First-principles data

HSE06 predicts that substitutional indium (In_Al) near the interface in an amorphous Al2O3-on-InGa3Zn2O8 stack, both layers amorphous (0.0 Å into the amorphous InGa3Zn2O8 from interface 2, at a site bonded to 4 O) (remark: one site in one model; a metastable level; involves a charge at which the stack's own anions bond to each other; not converged with the cell's size; this method missed its lab check) has an ε(+2/+1) − E_VBM, a-InGa3Zn2O8 of 1.13 eV, an EC − Et (+2/+1, a-InGa3Zn2O8) of 1.73 eV, an ε(+2/+1) − E_VBM, a-Al2O3 of 0.76 eV and an EC − Et (+2/+1, a-Al2O3) of 4.68 eV.
TASK predicts that O_i near the a-HfO2/a-InGa3Zn2O8 interface (3.4 Å into the amorphous HfO2 from interface 2, bonded to 2 Hf + 1 O at charge +2, bonded to 3 Hf at charge -2) (remark: one site in one model; the glass itself may hold the carrier; includes a wider rearrangement of the stack; the defect moves or rebonds away from this site; not converged with the cell's size; its depth differs with its charge; the same calculation in HSE06 missed its lab check) has an ε(+1/-2) − E_VBM, a-InGa3Zn2O8 of 0.53 eV.